Computed values

hexagonal AuCuSn<sub>2</sub> in P-6m2
functional: PET-OMat-S (machine-learned potential)
elastic modulus C<sub>44</sub>: 28.36 GPa
Poisson's ratio (Voigt–Reuss–Hill average): 0.346
isotropic aggregate V<sub>P</sub>: 3.295 km s⁻¹
transverse acoustic velocity v<sub>T</sub> in polycrystalline form: 1.599 km s⁻¹
Debye temperature from elastic constants: 192.1 K

orthorhombic palladium disulfide, nanosheet, N = 2 layers
functional: rev-vdW-DF2
cleaving energy: 0.4 J/m2

trigonal ZrSnO<sub>4</sub> in P-3m1
functional: PBE+D3(BJ)
a-axis length: 3.246 angstrom
length of lattice vector c: 9.136 angstrom

orthorhombic TiGeSi in Fdd2
functional: PBEsol
atomic volume: 15 Å³/atom

WSeTe in R3m, sheet, 3 layers
functional: LDA
calculated direct band gap: 0.307 eV

Zn4S3Se in Cm, (010) surface, 3.9 Å film
functional: LDA
electron affinity: 3.3 eV

Nb2O5, neutral O vacancy (site 4 of 5) in a sheet, 28-atom cell
functional: r2SCAN
remark: doubtful
electron affinity: 5.1 eV

NbWMo in P3m1, neutral Nb-on-W antisite, 27-atom cell, from the pure elements
functional: TPSS
remark: doubtful: it includes the strain energy of another functional's geometry
ΔE<sub>f</sub>: 0.0 eV

(100) orthorhombic Cd<sub>5</sub>S<sub>4</sub>Se surface in Imm2, 6.2 Å thick film
functional: PBE
valence band maximum below the vacuum level: 5.8 eV

ZrSi2 in Cmcm, neutral Zr vacancy, 30-atom cell, Si-rich
functional: PET-OMAD-S (machine-learned potential)
ΔE<sub>f</sub>: 1.6 eV

(010) orthorhombic IrCo<sub>5</sub> surface in Cmmm, 15.8 Å thick film
functional: PBEsol
magnetic moment: 1.4 Bohr magnetons per atom

(110) tetragonal Pd<sub>2</sub>LiBi surface in P4/mmm, 4.8 Å thick film
functional: PBEsol
average distance from each atom to its closest neighbor: 2.629 angstrom
vertical distance between the film's topmost and bottommost nuclei: 3.167 angstrom
minimum interatomic distance: 2.591 angstrom

Cd4S3Se in P-43m, neutral Se vacancy, 32-atom cell
functional: HSE06@PBE
calculated largest gap near E<sub>F</sub>: 1.994 eV
calculated energy gap between occupied and unoccupied states: 1.994 eV

beta-Si3N4 in P63/m, (0001) surface, 4.3 Å film
functional: LDA
valence band maximum below the vacuum level: 6.1 eV

WGeSi in Cmmm, (010) surface, 16.2 Å film
functional: PBE
vacuum work function: 4.3 eV

rhombohedral InGaAsSb in R3m
functional: PET-OMAD-S (machine-learned potential)
atomic volume: 29 Å³/atom

ilmenite cadmium titanate
functional: PBEsol
remark: doubtful
electron effective mass m*: 2.20 m_0

(10-10) trigonal WMo<sub>2</sub> surface in P-3m1, 3.8 Å thick film
functional: PBE
remark: doubtful: it includes the strain energy of another functional's geometry
surface energy γ: 3.0 J/m2

C in Fd-3m
functional: PBEsol
calculated bandgap: 4.0 eV
measured: band gap = 5.47 eV (diamond, undoped)

(100) tetragonal Zn<sub>5</sub>SeTe<sub>4</sub> surface in I-4, 9.5 Å thick film
functional: PET-MAD-S 1.6 (machine-learned potential)
surface energy γ: 0.6 J/m2

Sn<sub>3</sub>SSe<sub>5</sub>, Cl on the Se site (site 4 of 5) in a sheet, on 1 of 15 sublattice sites
functional: PET-OMat-S (machine-learned potential)
ΔE<sub>sub</sub>: -1.1 eV

hexagonal Cu<sub>3</sub>Sn in P6<sub>3</sub>/mmc
functional: r2SCAN
a-axis length: 5.507 angstrom
length of lattice vector c: 4.276 angstrom

(110) monoclinic RuCoSi<sub>4</sub> surface in C2/m, 10.7 Å thick film
functional: r2SCAN
vacuum work function: 4.8 eV

KLuS2 in R-3m, (11-20) surface, 8.0 Å film
functional: r2SCAN
surface energy γ: 0.7 J/m2